First-principles data

Within HSE06 on r2SCAN geometries, an O atom (neighbours Ga at 1.87 Å (which has 5 O), In at 2.05 Å (5 O), In at 2.14 Å (6 O); 1.94 Å from the defect) at an O vacancy (charge +2; the missing O was bonded to 3 In; nearest metals In at 2.3 Å, In at 2.5 Å, In at 2.7 Å, In at 3.2 Å and Ga at 3.5 Å) in amorphous InGaZnO4 (cooled at 270 K/ps) (remark: such values missed their lab check; a learned potential made the glass) is found to have a ¹⁷O quadrupolar coupling constant C_Q of -4.92 MHz and an electric field gradient asymmetry parameter of 0.76.